Computed values

## a-SiO2 terminated by OH at an areal density of 4.1 nm⁻², band of the O-H stretch of hydrogen-bonded OH bonded to Si (the highest in wavenumber of 3 such; one mode per cell) at the reacting site after the step O-H* + SiMe3(NEt2) → O-SiMe2(NEt2)* + CH4, simulation cell of 1.5 nm²
rev-vdW-DF2 results
remark: one small patch, and a learned potential made the glass; the product may have lower forms
mean bond distance of the stretching bonds: 0.993 Å